First-principles data

According to r2SCAN+rVV10//rev-vdW-DF2, the surface reaction CH2CHCH2* + O* ⟶ CH2CHCH* + OH* on the Rh(211) slab (remark: not checked against measurements; the slab's lower magnetic state isn't used) has a reaction energy (each species adsorbed separately) of 0.03 eV.

According to optB88-vdW//r2SCAN+rVV10, the reaction HfCp(NMe2)3 → C11H22HfN3* + H* (by C-H scission; HfCp(NMe2)3 = (cyclopentadienyl)tris(dimethylamido)hafnium) at a full inhibitor layer of butanethiol (bound by BuSH → C4H9* + S* + ½ H2; 2.7 per nm²) on bare W(110) (1.48 nm² cell) (remark: not checked against measurements; the inhibitors move aside, over an unknown barrier) has a reaction energy (from the separated reactants to the adsorbed products) of -0.56 eV.

At the rev-vdW-DF2 level, the reaction PF3* → PF2* + F* on Ru/Si-terminated CsCl-type RuSi(110) (remark: not checked against measurements) shows a reaction energy (each species adsorbed separately) of 0.01 eV.

At the optB88-vdW//rev-vdW-DF2 level, the reaction Mo((CH3)3CN)* → Mo(CH3C(CH2)(CH3)N)* + H* on Mo(111) (remark: this method puts whole depositions too far uphill) shows a reaction energy (each species adsorbed separately) of -0.02 eV.

At the r2SCAN+rVV10//rev-vdW-DF2 level, CH3* → CH2* + H* on the Si-terminated NbSi2(10-12) surface (remark: not checked against measurements) shows a reaction energy (each species adsorbed separately) of 0.06 eV.

At the r2SCAN+rVV10 level, the reaction Si-N + HF → Si-F + H-N of one molecule with one Si-N bond in Si2N2O glass (average of 3 typical bonds) (remark: this method missed its lab check on reaction energies; a learned potential made the glass; many such bonds gave no path; at some sites the attacked bond doesn't fully break) shows a reaction energy (from the free gas and the empty glass, negative if favourable) of 0.18 eV.

According to ωB97M-V//r2SCAN+rVV10 with a CCSD(T) cluster correction, the reaction SiH2(g) → SiH2* (addition to dangling bonds; one Si atom bonds to the bare site) at a bare Si atom at a step's edge on H-covered 4H-SiC(000-1) with bilayer steps, apart from the reacting sites (H adsorbed on a neighbouring Si atom, 2.62 nm² slab cell) (remark: not checked against measurements; a structure isn't fully relaxed) has a reaction energy (from the separated reactants to the product) of -2.55 eV.

According to optB88-vdW//rev-vdW-DF2, AlH2I* → AlH2* + I* on the Al-terminated Al3Ti(110) surface (remark: this method puts whole depositions too far uphill) has a reaction energy (each species adsorbed separately) of 0.17 eV.

At the optB88-vdW//rev-vdW-DF2 level, the reaction MoI4* + SiH3* → MoI3* + SiH3I* on Si-terminated tetragonal MoSi2(112) (remark: this method puts whole depositions too far uphill) shows a reaction energy (each species adsorbed separately) of -0.55 eV.

At the optB88-vdW//rev-vdW-DF2 level, the reaction AlHBr* → AlH* + Br* on Al/Sc-terminated Al3Sc(111) (remark: this method puts whole depositions too far uphill) shows a reaction energy (each species adsorbed separately) of -0.02 eV.

At the r2SCAN+rVV10 level, the reaction SiH3(NiPr2) → C6H16NSi* + H* (by C-H scission; SiH3(NiPr2) = (diisopropylamino)silane) at a full inhibitor layer of butanethiol (bound by BuSH → C4H9S* + ½ H2; 6.1 per nm²), less one molecule per cell, on clean Cu(111) (1.48 nm² supercell) (remark: not checked against measurements; other bonds change too) shows a reaction energy (from the separated reactants to the adsorbed products) of 1.30 eV.

At the rev-vdW-DF2//r2SCAN+rVV10 level, the reaction HfCpCl3 → Hf(C5H5)Cl2* + Cl* (HfCpCl3 = trichloro(cyclopentadienyl)hafnium) at a full inhibitor layer of aniline (bound by aniline → C6H6N* + ½ H2; 1.9 per nm²) on clean Ru(0001) (1.57 nm² supercell) (remark: not checked against measurements; the inhibitors move aside, over an unknown barrier) shows a reaction energy (from the separated reactants to the adsorbed products) of -1.00 eV.

According to HSE06-D3(BJ)//r2SCAN+rVV10, the reaction O-H* + Ru(PhEt)(Et-chd) → O-Ru(PhEt)(Et-chd·H)* (Ru(PhEt)(Et-chd) = (1-ethyl-1,4-cyclohexadiene)(ethylbenzene)ruthenium) on W native oxide, modeled as a-WO3 with 4.1 OH/nm² (1.46 nm² supercell) (remark: not checked against measurements; its electronic state is in doubt; one patch of a glass that a learned potential made) has a reaction energy (from the separated reactants to the adsorbed products) of -1.65 eV.

At the r2SCAN+rVV10//rev-vdW-DF2 level, the reaction NH2* → NH* + H* on Al/Rh-terminated RhAl(110) (remark: not checked against measurements) shows a reaction energy (each species adsorbed separately) of -0.31 eV.

According to r2SCAN+rVV10//rev-vdW-DF2, the reaction cyclo[CCCHCHCH]* → CHCHCCCH* on Co/Si-terminated CoSi(100) precovered with 16.2 Si per nm² (surface cell area 1.17 nm²) (remark: not checked against measurements; the surface itself rearranges; the layer rearranges into a lower form than its reference; an adsorbed state may be short-lived; the layer is metastable; the slab's lower magnetic state isn't used) has a reaction energy (each species adsorbed separately) of 1.27 eV.

At the rev-vdW-DF2//r2SCAN+rVV10 level, the reaction H* + H* → H2(g) (recombinative desorption) at neighbouring atoms of two dimers in one row (Si-H and Si-H) on otherwise clean Si(001)-2×1, with one Ga atom just under the site (2.36 nm² cell) (remark: not checked against measurements; a bare dimer is flat rather than buckled in some state; other bonds change too) shows a reaction energy (to the separated products) of 1.52 eV.

At the optB88-vdW//r2SCAN+rVV10 level, the reaction O-H* + Hf(NMe2)4 → O-Hf(NMe2)3* + HNMe2 (Hf(NMe2)4 = tetrakis(dimethylamido)hafnium) at a full inhibitor layer of (dimethylamino)trimethylsilane (bound by SiMe3(NMe2) + H* → SiC3H9* + C2H7N; 2.5 per nm²) on a-HfO2 (6.7 OH/nm²) (1.19 nm² supercell) (remark: not checked against measurements; a surface atom is drawn up, over an unknown barrier; one patch of a glass that a learned potential made) shows a reaction energy (from the separated reactants to the adsorbed products) of -0.81 eV and a reaction energy (from the separated reactants to the separated products) of -0.39 eV.

According to optB88-vdW//r2SCAN+rVV10, the reaction pyrrole → NC4H4* + H* (by N-H scission, with the H going to the surface's N) on TiN (100), bare (1.16 nm² supercell) (remark: not checked against measurements) has a reaction energy (from the separated reactants to the adsorbed products) of -0.45 eV.

According to HSE06-D3(BJ)//r2SCAN+rVV10, the ligand transfer F* + HBr → Br* + HF, which hands Br to a top Zn atom (originally bonded to 5 F) on ZnF2(110) (1.65 nm² cell) (remark: not checked against measurements) has a reaction energy (from the separated reactants to the separated products) of -0.40 eV, a reaction energy (from the separated reactants to the adsorbed products, before desorption) of -1.02 eV, a desorption energy of the gaseous product of 0.62 eV and a reaction energy (from the separated reactants to the separated products, in the surface's lowest form found) of -0.50 eV.

At the r2SCAN+rVV10 level, the reaction N-H* + SiHCl3 → N-SiHCl2* + HCl on amorphous Si3N4 with 4.3 NH2 and 4.3 NH per nm² (1.16 nm² cell) (remark: not checked against measurements; its edge-sharing tetrahedra may be unusually reactive; one patch of a glass that a learned potential made; the slab has a lower form) shows a reaction energy (from the separated reactants to the separated products) of -0.08 eV.

At the r2SCAN+rVV10//rev-vdW-DF2 level, the reaction Ti(N(CH3)2)3(Cp)* + H* → Ti(N(CH3)2)2(Cp)* + HN(CH3)2* on Al-terminated γ-TiAl(110) (remark: this method puts whole depositions too far uphill; the slab's lower magnetic state isn't used) shows a reaction energy (each species adsorbed separately) of -1.32 eV.

According to r2SCAN+rVV10, the reaction CF3C2H4SH → C3H4F3S* + H* (by S-H scission) on a-Al2O3 (7.2 OH/nm²) (1.11 nm² supercell) (remark: not checked against measurements; one patch of a glass that a learned potential made; the slab has a lower form) has a reaction energy (from the separated reactants to the adsorbed products) of -0.61 eV.

At the RPBE//r2SCAN+rVV10 level, the etch step HCl(g) → Cl (on 1 Cu) + H (on 1 O) (HCl splitting its H-Cl bond, starting over Cu and O) on bare Cu2O(111) (1.24 nm² cell) (remark: not checked against measurements; the surface is metastable, as it has a lower form) shows a reaction energy (from the separated reactants to the product) of -1.11 eV.

At the HSE06-D3(BJ)//r2SCAN+rVV10 level, the reaction Ru(acac)2(CO)2 → Ru(acac)2(CO)* + CO (Ru(acac)2(CO)2 = bis(acetylacetonato)dicarbonylruthenium) at a full inhibitor layer of acetic acid (bound by AcOH + OH* → C2H3O2* + H2O; 3.4 per nm²) on a-SiO2 (4.1 OH/nm²) (1.45 nm² supercell) (remark: not checked against measurements; one patch of a glass that a learned potential made; the slab has a lower form) shows a reaction energy (from the separated reactants to the adsorbed products) of 1.03 eV.

According to optB88-vdW//rev-vdW-DF2, the reaction N2* → 2 N* on Hf/N-terminated HfN(100) (remark: not checked against measurements; the program warned about an electronic state) has a reaction energy (each species adsorbed separately) of 1.13 eV.

At the RPBE//r2SCAN+rVV10 level, the ligand transfer O* + PCl3 → O-PCl2* + Cl*, which hands Cl to a top Mo atom (originally bonded to 6 O) on bare α-MoO3(010) (1.29 nm² cell) (remark: not checked against measurements; a structure isn't fully relaxed; its electronic state is in doubt; the slab may be too thin) shows a reaction energy (from the separated reactants to the product) of 1.63 eV.

At the RPBE//rev-vdW-DF2 level, the reaction Ir(EtCp)* + H* → Ir* + EtCpH* on Ir(111) (EtCpH: 1-ethylcyclopentadiene) (remark: this method puts whole depositions too far uphill) shows a reaction energy (each species adsorbed separately) of 1.79 eV.

According to r2SCAN+rVV10//rev-vdW-DF2, the surface reaction CH3I_ads → CH3_ads + I_ads on NiAl(110), Al/Ni termination (remark: not checked against measurements) has a reaction energy (each species adsorbed separately) of -1.31 eV.

According to PBE0-D3(BJ) on r2SCAN+rVV10 geometries, the reaction Si-O + NH3 → Si-NH2 + H-O of one molecule with one Si-O bond in PSG with a cation fraction P/(P + Si) of 1/9 (model Si32P4O74) (at one 1.63 Å bond picked for a low transition state and for a low product, with the attacked Si bonded to 4 O, and the leaving O to 1 P and 1 Si at an angle of 155° to the bond) (remark: the same calculation in r2SCAN+rVV10 missed its lab check on reaction energies; the glass is a bond-switching model) has a reaction energy (from the free gas and the empty glass, negative if favourable) of -0.28 eV.

At the r2SCAN+rVV10 level, the reaction H* + H* → H2(g) (recombinative desorption) at the two atoms of one dimer (Si-H and Si-H) on H-covered 2×1 Si0.25Ge0.75(001) surface (2.51 nm² surface cell) (remark: not checked against measurements; one random arrangement of the alloy) shows a reaction energy (to the separated products) of 2.16 eV, a reaction energy (to the adsorbed products, before desorption) of 2.12 eV and a desorption energy of the gaseous product of 0.04 eV.

At the r2SCAN+rVV10//rev-vdW-DF2 level, the reaction CH3CNCH2* → CH2CNCH2* + H* on Al-terminated θ-CuAl2(001) (remark: not checked against measurements; the surface itself rearranges) shows a reaction energy (each species adsorbed separately) of 0.16 eV.

At the rev-vdW-DF2//r2SCAN+rVV10 level, the reaction Te (adatom) + As (top layer) → Te (top layer) + As (adatom) (an adatom's exchange into the top layer) on clean (110) surface of AlAs (1.36 nm² surface cell) (remark: not checked against measurements) shows a reaction energy of 0.03 eV.